Within PBEsol on HSE06 geometries, Ni on Zn's site in wurtzite ZnO in P63mc (charge +1, spin 3/2, about C3v symmetry, nucleus: Zn with 4 O at 1.95 to 2.04 Å, 3.22 Å from the atom with the most spin, mean of 3 alike) (remark: the isotropic part lacks core polarization) is found to have a ⁶⁷Zn Fermi contact parameter a of -0.80 MHz and a ⁶⁷Zn anisotropic hyperfine constant b (A∥ = a + 2b) of 0.33 MHz. Sn on Ga's site next to a vacancy of Ga in InGaZnO4 in P2/m (Ga and Zn ordered in rows, charge -1, spin 1/2, about C1 symmetry, nucleus: Zn with 4 O at 1.91 to 1.98 Å, 2.3 Å from the atom with the most spin) was studied in HSE06 (remark: this charge is never the stable one; the isotropic part lacks core polarization), where its ⁶⁷Zn Fermi contact parameter a equals -25.5 MHz and its ⁶⁷Zn anisotropic hyperfine constant b (A∥ = a + 2b) equals 3.12 MHz.